With DFT (r2SCAN), we obtain for a Zn atom (bonded to 4 O; 2.39 Å from the defect) at an O vacancy (charge +2; the missing O was bonded to 1 In, 1 Ga and 1 Zn; nearest metals Ga at 1.7 Å, Zn at 2.4 Å, In at 2.9 Å, Zn at 3.1 Å and In at 3.6 Å) in amorphous InGaZnO4 generated with a cooling rate of 270 K/ps (remark: not checked against measurements; a learned potential made the glass; the structure isn't a minimum in HSE06; without the cell's charged background, about 0.2 eV higher per unit of positive charge; with the core hole its sign may differ) an initial-state chemical shift of the Zn 1s binding energy from its mean in the defect-free film of 0.80 eV and an initial-state Zn 1s core-level shift (CLS) from the same atom's binding energy in the pristine structure of 0.80 eV. With DFT (r2SCAN), we obtain for a Zn atom (bonded to 3 O; to 4 O without the defect; 1.70 Å from the defect) at an O vacancy (charge 0; the missing O was bonded to 1 Ga and 2 Zn; nearest metals Ga at 1.5 Å, Zn at 1.7 Å, Zn at 1.7 Å, Zn at 3.4 Å and Zn at 3.4 Å) in amorphous In-Ga-Zn oxide (In:Ga:Zn = 1:1:4) (remark: not checked against measurements; a learned potential made the glass; with the core hole its sign may differ) an initial-state chemical shift of the Zn 1s binding energy from its mean in the defect-free film of 0.94 eV and an initial-state Zn 1s core-level shift (CLS) from the same atom's binding energy in the pristine structure of 1.03 eV. With DFT (r2SCAN), we obtain for a Zn atom (bonded to 4 O; 3.90 Å from the defect) (the lower in shift of 2 such) at an O vacancy (charge +2; the missing O was bonded to 1 In, 2 Ga and 1 Zn; nearest metals Ga at 2.4 Å, Zn at 2.5 Å, In at 2.5 Å, Ga at 2.8 Å and Ga at 3.6 Å) in amorphous multicomponent oxide with In, Ga and Zn cations in a mole ratio of 1:2:1 (remark: not checked against measurements; a learned potential made the glass; without the cell's charged background, about 0.2 eV higher per unit of positive charge; with the core hole its sign may differ) an initial-state chemical shift of the Zn 1s binding energy from its mean in the defect-free film of 0.07 eV and an initial-state Zn 1s core-level shift (CLS) from the same atom's binding energy in the pristine structure of 0.03 eV. With DFT (r2SCAN), we obtain for a Zn atom (bonded to 4 O; 3.65 Å from the defect) at interstitial H (charge +1; as a hydroxyl; nearest metals Zn at 2.4 Å, Zn at 2.5 Å, Zn at 2.7 Å, Ga at 2.9 Å and In at 2.9 Å) in amorphous multicomponent oxide with In, Ga and Zn cations in a mole ratio of 1:3:6 (remark: not checked against measurements; a learned potential made the glass; without the cell's charged background, about 0.2 eV higher per unit of positive charge; with the core hole its sign may differ) an initial-state chemical shift of the Zn 1s binding energy from its mean in the defect-free film of 0.03 eV and an initial-state Zn 1s core-level shift (CLS) from the same atom's binding energy in the pristine structure of 0.00 eV. Calculations on a Zn atom (bonded to 3 O and 1 H; to 5 O without the defect; 1.74 Å from the defect) at an O vacancy holding one H (charge -1; as H on metal; the missing O was bonded to 1 In and 3 Zn; nearest metals Zn at 1.5 Å, Zn at 2.0 Å, Zn at 2.1 Å, In at 2.1 Å and In at 3.5 Å) in amorphous In-Zn oxide (In:Zn = 1:3) with DFT (r2SCAN) (remark: not checked against measurements; a learned potential made the glass; it may ionize in a larger cell; metals trap two of the electrons, and in HSE06 such forms are almost never as stable as charge +1; without the cell's charged background, about 0.2 eV higher per unit of positive charge; with the core hole its sign may differ) yield an initial-state chemical shift of the Zn 1s binding energy from its mean in the defect-free film of 0.67 eV and an initial-state Zn 1s core-level shift (CLS) from the same atom's binding energy in the pristine structure of 0.47 eV. With DFT (r2SCAN), we obtain for a Zn atom (bonded to 4 O; 3.57 Å from the defect) at an O vacancy holding one H (charge +1; as H on metal; the missing O was bonded to 4 Zn; nearest metals Zn at 1.7 Å, Zn at 2.1 Å, Zn at 2.8 Å, Zn at 3.2 Å and Zn at 3.6 Å) in amorphous Ga-Zn oxide (Ga:Zn = 1:5) (remark: not checked against measurements; a learned potential made the glass; includes a lasting rearrangement of the glass; without the cell's charged background, about 0.2 eV higher per unit of positive charge; with the core hole its sign may differ) an initial-state chemical shift of the Zn 1s binding energy from its mean in the defect-free film of 0.05 eV and an initial-state Zn 1s core-level shift (CLS) from the same atom's binding energy in the pristine structure of 0.20 eV. Calculations on a Zn atom (bonded to 4 O; 3.59 Å from the defect) at interstitial H (charge +1; as a hydroxyl; nearest metals Zn at 2.3 Å, Zn at 2.5 Å, Ga at 2.5 Å, In at 2.9 Å and Ga at 3.0 Å) in amorphous multicomponent oxide with In, Ga and Zn cations in a mole ratio of 1:1:2 with DFT (r2SCAN) (remark: not checked against measurements; a learned potential made the glass; without the cell's charged background, about 0.2 eV higher per unit of positive charge; with the core hole its sign may differ) yield an initial-state chemical shift of the Zn 1s binding energy from its mean in the defect-free film of 0.06 eV and an initial-state Zn 1s core-level shift (CLS) from the same atom's binding energy in the pristine structure of 0.07 eV. Calculations on a Zn atom (neighbours O at 1.92, 2.07, 2.10 and 2.22 Å; H at 1.76 Å; nearest metal In at 2.78 Å; 1.64 Å from the defect) at an O vacancy holding one H (charge -1; as H on metal; the missing O was bonded to 3 In and 1 Zn; nearest metals Zn at 1.6 Å, In at 2.1 Å, In at 2.2 Å, In at 3.6 Å and In at 3.7 Å) in amorphous In-Ga-Zn oxide (In:Ga:Zn = 4:1:1) with DFT (r2SCAN) (remark: not checked against measurements; a learned potential made the glass; it may ionize in a larger cell; metals trap two of the electrons, and in HSE06 such forms are almost never as stable as charge +1; includes a lasting rearrangement of the glass; without the cell's charged background, about 0.2 eV higher per unit of positive charge; with the core hole its sign may differ) yield an initial-state chemical shift of the Zn 1s binding energy from its mean in the defect-free film of 0.83 eV and an initial-state Zn 1s core-level shift (CLS) from the same atom's binding energy in the pristine structure of 0.31 eV. Calculations on a Zn atom (bonded to 5 O; 3.56 Å from the defect) at an O vacancy holding two H (charge 0; as two H on metals; the missing O was bonded to 1 In and 3 Zn; nearest metals Zn at 2.0 Å, Zn at 2.1 Å, In at 2.4 Å, Zn at 2.6 Å and Zn at 2.6 Å) in In-Zn-O in the amorphous phase (In:Zn at. ratio 1:5) with DFT (r2SCAN) (remark: not checked against measurements; a learned potential made the glass; with the core hole its sign may differ) yield an initial-state chemical shift of the Zn 1s binding energy from its mean in the defect-free film of -0.49 eV and an initial-state Zn 1s core-level shift (CLS) from the same atom's binding energy in the pristine structure of -0.07 eV. Calculations on a Zn atom (bonded to 4 O; 2.72 Å from the defect) at an O vacancy (charge +2; the missing O was bonded to 2 In and 2 Zn; nearest metals In at 2.4 Å, Zn at 2.7 Å, In at 2.8 Å, Zn at 3.2 Å and In at 3.6 Å) in amorphous multicomponent oxide with In, Ga and Zn cations in a mole ratio of 2:1:2 with DFT (r2SCAN) (remark: not checked against measurements; a learned potential made the glass; includes a lasting rearrangement of the glass; without the cell's charged background, about 0.2 eV higher per unit of positive charge; with the core hole its sign may differ) yield an initial-state chemical shift of the Zn 1s binding energy from its mean in the defect-free film of 0.41 eV and an initial-state Zn 1s core-level shift (CLS) from the same atom's binding energy in the pristine structure of 0.36 eV. With DFT (r2SCAN), we obtain for a Zn atom (bonded to 4 O; to 5 O without the defect; 3.55 Å from the defect) at interstitial H (charge -1; as H on metal; nearest metals Zn at 1.7 Å, In at 1.9 Å, In at 2.9 Å, Zn at 3.1 Å and In at 3.5 Å) in amorphous In-Ga-Zn oxide (In:Ga:Zn = 5:1:3) (remark: not checked against measurements; a learned potential made the glass; usually not the lowest form at this charge; includes a lasting rearrangement of the glass; without the cell's charged background, about 0.2 eV higher per unit of positive charge; with the core hole its sign may differ) an initial-state chemical shift of the Zn 1s binding energy from its mean in the defect-free film of 0.44 eV and an initial-state Zn 1s core-level shift (CLS) from the same atom's binding energy in the pristine structure of 0.41 eV. Calculations on a Zn atom (bonded to 3 O and 1 H; to 4 O without the defect; 1.94 Å from the defect) at an O vacancy holding two H (charge +2; as one H on metal and a hydroxyl; the missing O was bonded to 1 In, 1 Ga and 2 Zn; nearest metals Ga at 1.8 Å, Zn at 2.1 Å, In at 2.5 Å, Zn at 2.9 Å and Zn at 3.5 Å) in amorphous multicomponent oxide with In, Ga and Zn cations in a mole ratio of 4:2:3 with DFT (r2SCAN) (remark: not checked against measurements; a learned potential made the glass; without the cell's charged background, about 0.2 eV higher per unit of positive charge; with the core hole its sign may differ) yield an initial-state chemical shift of the Zn 1s binding energy from its mean in the defect-free film of 1.15 eV and an initial-state Zn 1s core-level shift (CLS) from the same atom's binding energy in the pristine structure of 0.63 eV.